Calculated properties

GaNi₂Ca (P6₃/mmc, No. 194) by PBEsol => volume 17.4 Å³ per atom
Cu₆CaAs₂ (P4/mmm, No. 123), +2.25% shear strain between [110] and [001] by SCAN+rVV10 => density of states within about 0.2 eV of the Fermi level 0.305 states/eV per atom
CdSb₂ (P3̄m1, No. 164) by r2SCAN => density 6.973 g/cm³, mean distance to the nearest neighbour 3.023 Å, lattice constant a 4.203 Å, lattice constant c 5.541 Å, shortest distance from Cd to another atom 3.077 Å
Ti₂FeSi₂ (Immm, No. 71) by r2SCAN+rVV10 => computed band gap 0.00 eV
CuLuO₂ (R3̄m, No. 166) by PBEsol => lowest optical phonon at the zone centre (negative if imaginary) 107.2 cm⁻¹
Pb3Sc2O6 (I4/mmm) by WC => computed band gap 1.31 eV
Zr2CoNiBi2 (P-4m2) by PBEsol => formation energy -0.44 eV per atom
Au₂V (Cmcm, No. 63), +2.4% biaxial strain in the (010) plane by HSE06 => net magnetic moment 0.00 μB per atom
TaCo4Si5 (P4/mmm) by PET-OMat-S (machine-learned potential) => volume 11.7 Å³ per atom
Fe₅Si₇ (I4mm, No. 107), -2% biaxial strain in the (001) plane by r2SCAN (remark: doubtful) => volume 12.3 Å³ per atom
Pt₃MoS₈ (C2/m, No. 12), on the lattice of MoPt3Se8 by BEEF-vdW (remark: doubtful: the average over energy may be far from the value at the Fermi level itself, and can even change the other way) => density of states within about 0.4 eV of the Fermi level 0.358 states/eV per atom
ordered Mg₀.₅Cd₀.₅ (R3̄m, No. 166) by PBEsol => density of states within about 0.2 eV of the Fermi level 0.379 states/eV per atom, mean Fermi velocity 12.25 10⁵ m/s, shear modulus (Hill average) 16.03 GPa, Young's modulus (Hill average) 43.23 GPa, energy relative to the Pmma structure 60.75 meV/atom, Poisson's ratio (Hill average) 0.349